Task: estimate the r2SCAN+D3(BJ) result for C10H8BrSb3O2 (P21/m, monoclinic).
Answer: ΔE_f 0.18 eV per atom

Q: What does DFT-r2SCAN give for BaAg2ZnPb (Imm2, orthorhombic)?
A: The ΔE_f is -0.27 eV per atom.

Task: estimate the DFT-PBEsol result for SrAg2SnS3Se (P2, monoclinic).
Answer: ΔE_f -0.72 eV per atom

Q: What does AM05 give for Mn3Fe2Pt (P3m1, trigonal) (remark: not the ground state; doubtful: it includes the strain energy of another functional's geometry)?
A: The ΔE_f is 0.42 eV per atom.

Q: What does SevenNet-0 (machine-learned potential) give for BaY2Se3 (P-3m1, trigonal) (P3m1 configuration, 17% heteroatomic pairs)?
A: The ΔE_f is -1.86 eV per atom.

Task: estimate the optPBE-vdW result for ZrRuFeGe (F-43m, cubic).
Answer: ΔE_f -0.43 eV per atom

Task: estimate the MS2 result for Y2AsBi (P4/mmm).
Answer: ΔE_f -1.25 eV per atom

Task: estimate the MACE-MPA-0 (machine-learned potential) result for SrCaY4O8 (F-43m, cubic).
Answer: ΔE_f -3.49 eV per atom

Q: What does DFT (LDA) give for Pb4HgTe5 (C2/m, monoclinic) (remark: doubtful: it includes the strain energy of another functional's geometry)?
A: The ΔE_f is -0.31 eV per atom.

Task: estimate the r2SCAN+D4 result for C8O4S2 (Pnnm).
Answer: ΔE_f -0.13 eV per atom

Task: estimate the PET-OMat-S (machine-learned potential) result for ZrSiC2 (P63mc).
Answer: ΔE_f 0.03 eV per atom

Q: What does MACE-MPA-0 (machine-learned potential) give for Zr4FeNiAs2 (Pm, monoclinic)?
A: The ΔE_f is -0.76 eV per atom.

Q: What does DFT-PBEsol give for ScGe3O6H3 (R3m, rhombohedral)?
A: The ΔE_f is -1.43 eV per atom.

Task: estimate the DFT-r2SCAN result for Ga4NAs2Sb (R3m, rhombohedral).
Answer: ΔE_f -0.13 eV per atom

Task: estimate the PET-MAD-S 1.6 (machine-learned potential) result for CsTaCl6 (caesium hexachlorotantalate) (R-3, rhombohedral).
Answer: ΔE_f -1.84 eV per atom
In experiments on CsTaCl6 (phase not stated), the formation enthalpy is -1410 kJ/mol (single crystal, 298 K).

Q: What does PET-OMat-S (machine-learned potential) give for Sn4SiC5 (R3m, rhombohedral) (remark: doubtful: it includes the strain energy of another functional's geometry)?
A: The ΔE_f is 1.22 eV per atom.

Q: What does DFT (LDA) give for Zn3SiSe2F6 (P-3m1, trigonal) (remark: doubtful: it includes the strain energy of another functional's geometry)?
A: The ΔE_f is -2.03 eV per atom.

Task: estimate the MACE-MPA-0 (machine-learned potential) result for MnFe4Pt2Ni (Pm, monoclinic).
Answer: ΔE_f -0.12 eV per atom

Q: What does MS1 give for Ti8NiHg3 (P4/mmm, tetragonal) (remark: doubtful: it includes the strain energy of another functional's geometry)?
A: The ΔE_f is -0.23 eV per atom.

Q: What does r2SCAN+rVV10 give for Ni2Cu7Sn3 (Imm2, orthorhombic)?
A: The ΔE_f is -0.01 eV per atom.

Q: What does DFT-HSE06 give for NbWPtCu (Pmm2, orthorhombic) (remark: doubtful: it includes the strain energy of another functional's geometry)?
A: The ΔE_f is -0.10 eV per atom.

Q: What does DFT-PBEsol give for Mg4In3Ge (P4/mmm)?
A: The ΔE_f is -0.13 eV per atom.

Q: What does DFT-r2SCAN give for TiMo2SiN2 (P4mm, tetragonal)?
A: The ΔE_f is -0.29 eV per atom.

Q: What does optB88-vdW give for Rb2GeBr3Cl2I (P1) (remark: doubtful: it includes the strain energy of another functional's geometry)?
A: The ΔE_f is -1.43 eV per atom.